First-principles data

| Crystal | Symmetry | Theory | Mean Bader charge on thallium atoms [e] | Mean Bader charge on selenium atoms [e] | Mean Bader charge on oxygen atoms [e] |
|---|---|---|---|---|---|
| TlSeO4 | R32 | r2SCAN meta-GGA | 1.34 | 2.95 | -1.07 |